Q: What does PBEsol give for the Ti2ZnSi(110) surface in Pmmm (4.5-Å-thick slab)?
A: The surface energy σ is 2.01 J m⁻².

Task: estimate the PBE result for the Er_Al defect in layered hexagonal aluminum nitride (1 of 16 replaced).
Answer: a 3.363 angstrom, length of lattice vector c 4.240 angstrom, average distance from the dopant site to its 5 nearest neighbors 2.176 angstrom and volume change per atom 4.418 %